Simulation summary

the gas-phase reaction Te(NEtMe)2 → Te(NHMe)(NEtMe) + C2H4 by ωB97M(2)//PBE0-D3(BJ) (remark: not checked against measurements) => reaction enthalpy at 298 K 82.5 kJ/mol
B diffusion along the Σ3 (111)[1-10] symmetric tilt grain boundary in bcc Mo by DFT-PBEsol (remark: the same calculation in r2SCAN missed its lab check) => activation energy including any defect formation (along [1-10]) 1.98 eV, activation energy including any defect formation (along [11-2]) 2.02 eV, activation energy in the easiest direction minus the bulk's 0.75 eV, activation energy in the easiest direction minus the bulk's, plus the segregation energy -2.04 eV